Simulation summary

Compound & Space group & System & Functional & Remark & E_form [eV] \\
\hline
Fe₁₄CoSi & Cmmm, #65 & V_Fe⁰ (site 3 of 6), 32-atom cell, from the pure elements & PET-OMat-S (machine-learned potential) & - & 2.25 \\
MgY₃C & Pm3̄m, #221 & V_C⁰, 40-atom cell, from the pure elements & r2SCAN+SOC & - & 1.20 \\
MoSiC₂ & R3m, #160 & Siᵢ⁰, 28-atom cell, from the pure elements & r²SCAN & - & 0.81 \\
Ta₇Mo & Im3̄m, #229 & Mo_Ta⁰ (next to 8 Ta), 32-atom cell, Ta-rich & r²SCAN & - & -0.24 \\
MgIr₂In & Fm3̄m, #225 & Mg_In⁰, 32-atom cell, from the pure elements & BEEF-vdW & doubtful & -0.25 \\
Ge₇S₃SeTe₃ & P1, #1 & Sᵢ⁰, 70-atom cell, from the pure elements & HSE06 & doubtful: it includes the strain energy of another functional's geometry & 1.05 \\
HfCoNiSi₃ & R3m, #160 & Coᵢ⁰, 24-atom cell, from the pure elements & BLYP & doubtful: it includes the strain energy of another functional's geometry & 0.13 \\
Nb₂MoReSe₈ & Pmm2, #25 & Re_Nb⁰ (site 2 of 2), 24-atom cell, from the pure elements & MACE-MPA-0 (machine-learned potential) & doubtful: it includes the strain energy of another functional's geometry & 1.61 \\